Formula  Space group  Case  Method  ΔE_sub [eV]
In₆P₅As  Pm  Sn_As defect, 1/4 substitution  MACE-MPA-0 (machine-learned potential)  1.05